{"formula": "Li₅CuS₃", "sg": "Imm2, orthorhombic", "xc": "HSE", "calculated direct gap Eg^dir [eV]": 3.52}